| Compound | Symmetry | System | Functional | Remark | Result |
|---|---|---|---|---|---|
| Hf₂S | P6₃/mmc | - | PBEsol | without LO-TO splitting | highest-frequency Γ mode without LO–TO splitting 326 cm^-1 |
| GaAlAsSb | P3m1 | - | r2SCAN | without LO-TO splitting | highest-frequency Γ mode without LO–TO splitting 364 cm^-1 |
| GePb2Te3 | P-3m1 | at 6 GPa | CAM-B3LYP | - | computed band-gap energy 3.0 eV |
| SrMgNI | P-6m2 | - | r2SCAN | - | mass per unit volume 4.777 g/cm3; ⟨d_NN⟩ 2.641 angstrom; cell parameter a 3.758 angstrom; unit cell dimension c 14.37 angstrom; average nearest-neighbor distance at the 3-coordinate Mg site 2.372 angstrom |
| SNF | P-42₁c | at 2 GPa | HSE06+D3(BJ) | - | lowest zone-centre optic mode frequency (negative when imaginary) 60.86 cm^-1 |
| HfHgTe₂ | R-3m | - | PET-OMAD-S (machine-learned potential) | - | elastic constant C11 43.51 GPa; elastic constant C12 8.88 GPa; elastic constant C13 4.28 GPa; elastic constant C33 22.89 GPa; elastic constant C44 -1.33 GPa |
| Ca₂CuAuO₄ | P4/mmm | - | PBEsol+DMFT | - | largest long-lived d-shell local moment in the paramagnetic state 0.064 μ_B; largest instantaneous d-shell magnetic moment 0.828 μ_B; quasiparticle mass enhancement factor m*/m_b 1.089 |
| HfMoSe₂Te₂ | P-3m1 | on the lattice of HfZrSe2Te2 | r²SCAN+rVV10 | - | ⟨d_NN⟩ 2.739 angstrom; average nearest-neighbor distance at the 6-coordinate Mo site 2.784 angstrom |